First-principles data

crystal & symmetry & functional & result \\
\hline
CuSbSe2 & R3m & r2SCAN+rVV10 & 450 nm reflectance 42 %; 550 nm reflectance 45 %; 633 nm reflectance 50 %; 650 nm reflectance 50 % \\
FrTlS & Pnma & r2SCAN+rVV10 shifted to the HSE06 gap & calculated absorption onset energy minus bandgap 0.67 eV; photon energy at which the direct absorption coefficient reaches 10 μm⁻¹ 3.17 eV; α_direct at λ = 589 nm 0.00 per μm; ideal solar cell efficiency η (thickness L = 0.5 μm, direct absorption) 7.5 % \\
RbGdP2S6 & P-1 & r2SCAN+rVV10 & electron density-of-states effective mass 17 m₀; effective DOS Nc (T = 300 K) 1.8e+21 cm^-3; energy separation to the next conduction band of the same spin 0.00 eV; separation between the spin-up and spin-down conduction band minima 0.27 eV; effective hole mass 1.4 m₀; DOS effective mass m*_DOS (holes) 1.7 m₀ \\
SnSbS2Br & P21/m & DFT-HSE06 & calculated direct band gap 2.05 eV; calculated band gap with SOC 1.65 eV; calculated spin-orbit-corrected direct band-gap energy 2.00 eV \\